Computed values

Compound, Symmetry, System, Theory, Remark, Density of states within about 0.4 eV of the Fermi level [states/eV per atom], Spin polarisation near the Fermi level [%], Net spin moment of the cell [μB], Largest spin moment on one atom [μB]
Fe2Si, "P-3m1, #164", "palladium incorporated on the silicon sublattice (Pd_Si), substitution level 1/12", DFT-r2SCAN, doubtful, 0.641, -4.57, 33.24, 2.700